Within DFT-r2SCAN, TaMg3O4 in Cmmm is found to have a ρ of 6.728 g/cm^3, an avg. NN distance rNN of 2.095 angstrom, a lattice constant a of 6.226 angstrom, a b lattice parameter of 8.736 angstrom and an average distance from the Ta site to its 6 nearest neighbors of 2.238 angstrom.